At the CHGNet 0.3.0 (machine-learned potential) level, triclinic SnCuF₆ [P1̄, No. 2] (uniaxially strained by -4.5% along [010], zero transverse strain) shows a lowest Γ-point phonon frequency excluding acoustic modes (imaginary reported as negative) of 78.38 1/cm.
Experimentally, unstrained SiC (α, P63mc) has a band gap of 3.0 eV (300 K). At the PBE0-1/3 level, 10H-silicon carbide [P3m1, No. 156] (uniaxially strained by +1% along [0001], zero transverse strain) shows a calculated VBM–CBM gap of 4.21 eV.
At the DFT-r2SCAN level, trigonal Zn₂Au₂YMg [P3̄m1, No. 164] shows a mean atomic volume of 18.9 Å^3/atom.
According to DFT-PBEsol, In2Ga3Sb3As2 [R3m] has a mean atomic volume of 28.5 Å^3/atom.
According to DFT-HSE06, cubic HfMg₆O₈ [Fm3̄m, No. 225] has a C44 of 124.2 GPa, a Poisson's ratio νH in the Hill approximation of 0.213, a polycrystalline longitudinal sound velocity of 7.476 km/s, a speed of sound (shear waves, polycrystal) of 4.512 km/s and a Debye temperature from elastic constants of 678.9 K.
At the DFT-PBEsol level, orthorhombic HgBaSe₂ [Amm2, No. 38] (uniaxial strain ε = -1% along [100]) shows a lowest Γ-point phonon frequency excluding acoustic modes (imaginary reported as negative) of 24.96 1/cm, a one-third of the trace of the high-frequency dielectric tensor of 8.279 and a long-wavelength refractive index n∞ averaged over polarisation directions of 2.877.
At the PET-OMat-S (machine-learned potential) level, NbV3C4 [Pmm2] shows an E_form of 0.09 eV per atom.
At the DFT-HSE06 level, cubic RuZrTe [F4̄3m, No. 216] (uniaxial strain ε = +1.6% along [111]) shows a calculated direct gap Eg,dir of 1.806 eV, a strain energy of 2.801 meV atom⁻¹ and a uniaxial stress (tension positive) of 2.826 GPa.
At the GAM level, RhGaS [Pmn21] shows a lowest Γ-point phonon frequency excluding acoustic modes (imaginary reported as negative) of 78.60 1/cm.
Measurements on AlTaO4 (alumotantite, Pbcn) find a density of 7.47 g/cm³. According to DFT-HSE06, orthorhombic AlTaO₄ (aluminum tantalate) [Cmmm, No. 65] has a mass density of 7.309 g cm⁻³, an average nearest-neighbour interatomic distance of 1.941 Å, a lattice parameter a of 6.369 Å, a unit-cell parameter b of 6.498 Å, a c-axis lattice parameter of 2.985 Å and an average of the 6 shortest interatomic distances from the Al site of 1.935 Å.
At the DFT-r2SCAN level, rhombohedral Cu₃Rb₂KP₂ [R3̄m, No. 166] shows a lowest Γ-point phonon frequency excluding acoustic modes (imaginary reported as negative) of 55.55 1/cm.
At the DFT-r2SCAN level, tetragonal NaCl₂F [P4/mmm, No. 123] shows a mass density of 2.314 g cm⁻³, an average nearest-neighbour interatomic distance of 2.216 Å, a lattice parameter a of 3.394 Å, a c-axis lattice parameter of 7.032 Å and an average of the 4 shortest interatomic distances from the Na site of 2.400 Å.
According to HSE06+D3, LaSeBr [P4/nmm] has a lowest Γ-point phonon frequency excluding acoustic modes (imaginary reported as negative) of 61.73 1/cm.
According to rev-vdW-DF2, ZrS3 [P21/m] (+0.75% uniaxial strain along [100]) has a lowest Γ-point phonon frequency excluding acoustic modes (imaginary reported as negative) of 77.98 1/cm.
At the DFT-r2SCAN level, Li7TaO6 [R3] (-2.4% biaxial strain in the (0001) plane) shows an out-of-plane strain normal to (0001) of 1.683 %.
According to WC, ZrSi2 [P6222] has a density of states N(E) averaged over approximately EF ± 0.2 eV of 0.438 states/eV per atom and a total-energy difference E − E_Cmcm of 131.0 meV atom⁻¹.